Calculated properties

Calculations on a (100)-oriented LaCuAlSi₂ surface in I4̄m2, tetragonal (4.1 Å thin film) with WC (remark: doubtful) yield a density of states N(E) averaged over approximately EF ± 0.2 eV of 0.750 states/eV per atom.
With PBEsol, we obtain for a (100)-oriented Y₂Sb surface in P4/nmm, tetragonal (11.0 Å thin film) a density of states N(E) averaged over approximately EF ± 0.2 eV of 1.127 states/eV per atom.
With r2SCAN, we obtain for a (001)-oriented FeSi-type PdGa surface (14.6 Å thin film) a density of states N(E) averaged over approximately EF ± 0.2 eV of 0.261 states/eV per atom.
Calculations on a (100)-oriented Zn₇Al surface in I4/mmm, tetragonal (5.8 Å thin film) with r2SCAN (remark: doubtful) yield a density of states N(E) averaged over approximately EF ± 0.2 eV of 0.335 states/eV per atom.
With HSE06, we obtain for a (001)-oriented SrPtIn surface in P2₁3, cubic (3.5 Å thin film) a density of states N(E) averaged over approximately EF ± 0.2 eV of 0.793 states/eV per atom.
With r2SCAN+rVV10, we obtain for a (010)-oriented MnPt₂Zn₈ surface in Immm, orthorhombic (3.5 Å thin film) (remark: not the ground state) a density of states N(E) averaged over approximately EF ± 0.2 eV of 0.503 states/eV per atom and a maximum local spin moment of 4.396 Bohr magnetons.
Calculations on a (112̄0)-oriented W₂MoCrN₄ surface in P6̄m2, hexagonal (4.2 Å thin film) with r2SCAN+rVV10 yield a density of states N(E) averaged over approximately EF ± 0.2 eV of 0.362 states/eV per atom.
With PBEsol, we obtain for the (11-20) surface of Sc2AsS in R-3m (9.3 Å film) a density of states N(E) averaged over approximately EF ± 0.2 eV of 0.453 states/eV per atom.
Calculations on a (110)-oriented MgScZr₂ surface in P4mm, tetragonal (8.9 Å thin film) with PBEsol yield a density of states N(E) averaged over approximately EF ± 0.2 eV of 1.445 states/eV per atom.
Calculations on AuCu₂Zn in I4/mmm, tetragonal with r2SCAN yield a density of states N(E) averaged over approximately EF ± 0.2 eV of 0.272 states/eV per atom and an average electron speed at the Fermi level of 12.14 10⁵ m/s.
Calculations on the (010) surface of V3B4 in Immm (6.0 Å film) with LDA yield a density of states N(E) averaged over approximately EF ± 0.2 eV of 0.739 states/eV per atom, a spin polarization P close to the Fermi level of -2.40 % and a maximum local spin moment of 1.032 Bohr magnetons.
With r2SCAN, we obtain for a (0001)-oriented Co₂Ni₃ surface in R3̄m, rhombohedral (10.0 Å thin film) a density of states N(E) averaged over approximately EF ± 0.2 eV of 0.943 states/eV per atom, a spin polarization P close to the Fermi level of -69.49 % and a maximum local spin moment of 1.948 Bohr magnetons.
Calculations on the (001) surface of RhAl8 in I4/mmm (7.9 Å film) with r2SCAN (remark: doubtful) yield a density of states N(E) averaged over approximately EF ± 0.2 eV of 0.349 states/eV per atom.
Calculations on C40 NbSi₂ in P6₄22, hexagonal with r2SCAN yield a density of states N(E) averaged over approximately EF ± 0.2 eV of 0.352 states/eV per atom.
With BLYP, we obtain for a (010)-oriented Ba₂N₂F surface in C2/c, monoclinic (6.2 Å thin film) a density of states N(E) averaged over approximately EF ± 0.2 eV of 0.501 states/eV per atom.
With r2SCAN, we obtain for the (100) surface of LaYSbO2 in I4mm (3.9 Å film) a density of states N(E) averaged over approximately EF ± 0.2 eV of 0.395 states/eV per atom.
With HSE06, we obtain for Ti₃Nb₂Ru₅ in P4/mmm, tetragonal a density of states N(E) averaged over approximately EF ± 0.2 eV of 0.381 states/eV per atom.
With HSE06, we obtain for a (001)-oriented YScAs surface in P4/nmm, tetragonal (15.5 Å thin film) a density of states N(E) averaged over approximately EF ± 0.2 eV of 0.759 states/eV per atom.
Calculations on a (110)-oriented WFe₅Al₄ surface in P4/mmm, tetragonal (8.1 Å thin film) with r2SCAN yield a density of states N(E) averaged over approximately EF ± 0.2 eV of 0.505 states/eV per atom, a spin polarization P close to the Fermi level of -17.50 % and a maximum local spin moment of 2.724 Bohr magnetons.
Calculations on the (100) surface of SrMnGe in P4/nmm (6.0 Å film) with HSE06 yield a density of states N(E) averaged over approximately EF ± 0.2 eV of 0.300 states/eV per atom, a spin polarization P close to the Fermi level of 50.98 % and a maximum local spin moment of 3.600 Bohr magnetons.
With r2SCAN, we obtain for a (100)-oriented β-MoGe₂ surface in I4/mmm, tetragonal (6.6 Å thin film) a density of states N(E) averaged over approximately EF ± 0.2 eV of 0.743 states/eV per atom.
Calculations on the (110) surface of Ca2LaCu in P4mm (7.6 Å film) with HSE06 yield a density of states N(E) averaged over approximately EF ± 0.2 eV of 0.901 states/eV per atom.
With HSE06, we obtain for a (110) film of WIr2Al (about 10 Å thick, with Ni for the outermost Al) a density of states N(E) averaged over approximately EF ± 0.2 eV of 0.496 states/eV per atom.
With r2SCAN, we obtain for a (110)-oriented MoNi₂Al surface in P4/mmm, tetragonal (7.6 Å thin film) a density of states N(E) averaged over approximately EF ± 0.2 eV of 0.767 states/eV per atom.
With rVV10, we obtain for a (100)-oriented CeAu₄Zn₂ surface in I4/mmm, tetragonal (3.5 Å thin film) a density of states N(E) averaged over approximately EF ± 0.2 eV of 1.059 states/eV per atom, a spin polarization P close to the Fermi level of 68.55 % and a maximum local spin moment of 1.148 Bohr magnetons.
With r2SCAN, we obtain for the (010) surface of HfZr2N in Immm (4.4 Å film) a density of states N(E) averaged over approximately EF ± 0.2 eV of 0.587 states/eV per atom.
With PBEsol, we obtain for a (100)-oriented AgCu₉ surface in Cmmm, orthorhombic (7.3 Å thin film) (remark: doubtful: the k-mesh, or the interpolation on it, may be too coarse) a density of states N(E) averaged over approximately EF ± 0.2 eV of 0.304 states/eV per atom.
Calculations on a (112̄0)-oriented PtNi₂Cu₃ surface in P3m1, trigonal (7.8 Å thin film) with HSE06 yield a density of states N(E) averaged over approximately EF ± 0.2 eV of 0.266 states/eV per atom, a spin polarization P close to the Fermi level of -10.35 % and a maximum local spin moment of 1.058 Bohr magnetons.
Calculations on a film with its surfaces parallel to the (100) planes of Ti₂ZnAl₃ (ca. 8 Å thick, in the ordered crystal's own setting, outermost Al sites occupied by Sn) with vdW-DF-cx yield a density of states N(E) averaged over approximately EF ± 0.2 eV of 0.617 states/eV per atom.
Calculations on a (101)-oriented Sr₈Ag surface in I4/mmm, tetragonal (8.4 Å thin film) with r2SCAN (remark: doubtful) yield a density of states N(E) averaged over approximately EF ± 0.2 eV of 1.133 states/eV per atom.
Calculations on a (001)-oriented Ba₄PtP surface in C2/c, monoclinic (12.7 Å thin film) with PBEsol yield a density of states N(E) averaged over approximately EF ± 0.2 eV of 0.951 states/eV per atom.
With AM05, we obtain for a film with its surfaces parallel to the (112̄0) planes of Zr₂Zn₂GaAl (roughly 8 angstroms thick) a density of states N(E) averaged over approximately EF ± 0.2 eV of 0.609 states/eV per atom.